formula & symmetry & case & method & remark & result \\
\hline
orthorhombic ordered Hf$_{0.5}$Zr$_{0.5}$O$_2$ & Cmmm, orthorhombic & tantalum in an interstitial position ($\mathrm{Ta_{i}}$), with the pure elements as reservoirs & hybrid DFT (HSE06) & a lower state may be missing; an unsure finite-size correction; a hybrid suits this metal reservoir poorly; not checked against measurements & formation energy with Fermi level in mid gap -0.81 eV; most stable charge with Fermi level in mid gap 5 e; formation energy with Fermi level at valence band top (charge +5) -14.11 eV \\
aqueous conversion of [MoO3Cl2(H2O)]²⁻ (distorted octahedral, singlet) to [MoO2Cl2(OH)2]²⁻ (octahedral, singlet) & - & balanced by liquid water & PBE0-D3(BJ)/SMD//B3LYP-D4 with no outer waters & not checked against measurements & standard Gibbs energy change at 25 °C -1.0 kJ/mol \\
EtOH adsorbed on bare anatase TiO2(101) & - & coverage 0.86 per nm², intact & r²SCAN+rVV10 & - & shortest bond from adsorbate O to surface Ti 2.21 Å; largest change in C-O bond length on adsorption 0.028 Å; largest change in O-H bond length on adsorption 0.011 Å \\
loss of one H atom from adsorbed CH$_3$CH(C)CH$_3$ to the Al/Co-terminated CoAl(110) surface, leaving CH$_3$C(C)CH$_3$* and H* & - & - & harmonic transition-state theory on RPBE//rev-vdW-DF2 & - & log10 of the forward rate constant in s⁻¹ (200 °C) 5.9; log10 of the forward rate constant in s⁻¹ (300 °C) 7.2; log10 of the forward rate constant in s⁻¹ (400 °C) 8.1; log10 of the backward rate constant in s⁻¹ (300 °C, per site at unit coverages) 4.9 \\